Computed values

Au2AgCu (Fm-3m, no. 225); PET-OMat-S (machine-learned potential) (remark: without LO-TO splitting); highest zone-center phonon frequency: 156 cm-1
ordered Sn0.125Si0.875C (Pm, no. 6); DFT-PBEsol (remark: without LO-TO splitting); highest zone-center phonon frequency: 909 cm-1
dhcp Au; DFT (LDA) (remark: without LO-TO splitting); highest zone-center phonon frequency: 175 cm-1
PbSiP2 (P3m1, no. 156), at 2 GPa; PBE+D3(BJ) (remark: without LO-TO splitting); highest zone-center phonon frequency: 537 cm-1
Fe3Co4Ni2Ga3 (P-3m1); PET-OMat-S (machine-learned potential) (remark: without LO-TO splitting); highest zone-center phonon frequency: 258 cm-1
ordered Si0.5Ge0.5O2 (I41md, no. 109), ε_[001] = +1%, uniaxial; rigid-ion Morse (force field) (remark: without LO-TO splitting); highest zone-center phonon frequency: 1020 cm-1
Os4AlGaO8 (F-43m); PET-OMat-S (machine-learned potential) (remark: without LO-TO splitting); highest zone-center phonon frequency: 589 cm-1
HfNb4C2N3 (R3m, no. 160); PET-OMat-S (machine-learned potential) (remark: without LO-TO splitting); highest zone-center phonon frequency: 652 cm-1